crystal, space group, system, functional, "relative coherence contribution to the lattice thermal conductivity at 300 K (BTE, r2SCAN, one element's mass changed) [%]", "four-phonon contribution to the total scattering rate of heat-carrying phonons at 300 K with one element's mass modified (BTE, r2SCAN) [%]", "phonon mean free path at 50% cumulative lattice thermal conductivity at 300 K (BTE, r2SCAN, one element's mass changed) [nm]", r2SCAN phonon thermal conductivity in the a direction at 300 K from Boltzmann transport theory with one element's mass artificially altered [W/mK], "b-axis lattice thermal conductivity at 300 K (BTE, r2SCAN) with the atomic mass of one element changed [W/mK]", "κL along c at 300 K (r2SCAN BTE, mass of one atomic species changed) [W/mK]"
MgLa2GeO6, R-3, "temperature: 300, mass of: O, mass: 4.0", "Boltzmann equation in r2SCAN, with O's mass set to 4", 5.01, 19.9, 43.9, 6.14, 6.14, 7.94
GaCaGeH, P3m1, "temperature: 300, grain: 20, mass of: Ca, mass: 87.6", "Boltzmann equation in r2SCAN+rVV10, with Ca's mass set to 87.6", 1.16, 13.3, 20.9, 7.47, 7.47, 5.29
GaMg2AgSe4, I-42m, "temperature: 300, mass of: Se, mass: 32.1", "Boltzmann equation in r2SCAN, with Se's mass set to 32.1", 4.84, 21.4, 51.5, 3.13, 3.13, 2.70
Mg2SrSb2, P-3m1, "temperature: 300, mass of: Mg, mass: 65.4", "Boltzmann equation in r2SCAN, with Mg's mass set to 65.4", 1.48, 7.5, 23.8, 4.51, 4.51, 3.78